First-principles data

Crystal & Symmetry & Case & Functional & Oxygen adsorption energy in the random phase approximation [eV] & Adsorption energy of OH in the random phase approximation [eV] & E$_{ads}$(O) − E$_{ads}$(OH) (RPA) [eV] \\
\hline
Pd$_2$CuAg & R$\bar{3}$m & (0001) surface plane, sites: 1 & RPA, on RPBE's structures & 1.29 & 0.73 & 0.56 \\
RhBiSb & P2$_1$/c & (100) surface plane, sites: 1 & RPA, on RPBE's structures & 1.14 & 0.53 & 0.62 \\
monoclinic RhBi$_2$ & - & (100) surface plane, sites: 1 & RPA, on RPBE's structures & 1.33 & 0.56 & 0.77 \\
Pd$_4$Ag$_3$Hg & Amm2 & (100) surface plane, sites: 1 & RPA, on RPBE's structures & 1.35 & 0.51 & 0.84 \\
BiPd$_3$Te$_3$ & P3m1 & (0001) surface plane, sites: 1 & RPA, on RPBE's structures & 1.29 & 0.57 & 0.72 \\
Pd$_8$CuAg$_5$Hg$_2$ & C2/m & (001) surface plane, sites: 1 & RPA, on RPBE's structures & 1.37 & 0.68 & 0.69 \\